We ran r²SCAN+rVV10 on the etch step *RuCl2 + *Cl → RuCl3(g) (the Ru is an adatom, and takes Cl from the terrace) on Cl-covered RuAl(110) (1.0 Cl/nm² on the terrace) (1.00 nm² cell) (remark: not checked against measurements; its electronic state is in doubt; r2SCAN+rVV10's magnetism here may be an artefact) and found that its reaction energy (to the adsorbed products, before desorption) is 0.65 eV. When the ligand transfer O* + COF2 → O-COF* + F*, which hands F to a top Al atom (originally bonded to 3 O) on bare amorphous Al2O3 (1.11 nm² cell) is calculated with RPBE//r²SCAN+rVV10 (remark: not checked against measurements; one patch of a glass that a learned potential made), the adsorption energy before reaction (negative if bound) is -0.57 eV and the reaction energy (from the separated reactants to the product) is -1.47 eV. When an Al atom (bonded to 5 O at 1.84 to 2.12 Å and 1 As at 2.73 Å; bonded to the added O; 1.4 Å into the amorphous Al2O3 from the interface) at an As dangling bond (backed by one Al, one Ga and one In) with added OH (charge -1; spin moment 1 μB; 0.1 Å into the In0.5Ga0.5As from the interface) in a stack of Al2O3 on the As-terminated (001) face of In0.5Ga0.5As is calculated with PBEsol ΔSCF on HSE06 geometries (remark: atoms' shifts narrowly missed their lab check; one small model of the interface; the alloy is an ordered stand-in; the passivant doesn't stay bonded at the defect; the defect has rebonded away from its first site; the frozen core made Al's shifts 12% off in test molecules), the initial-state part of the Al 2p shift (relative to the same atom without the defect) is -0.37 eV and the final-state (screening) part of the Al 2p shift (relative to the same atom without the defect) is -0.06 eV. We ran ωB97X-D3(BJ) on the saddle point for the gas-phase BHCl2 + H2 → BH2Cl + HCl protonolysis reaction (singlet path) and found that its B-Cl distance (breaking bond) is 2.10 Å, its B-Cl Mayer bond order (breaking bond) is 0.66, its H-H distance (breaking bond) is 1.11 Å, its H-H Mayer bond order (breaking bond) is 0.29, its B-H distance (forming bond) is 1.28 Å and its B-H Mayer bond order (forming bond) is 0.63.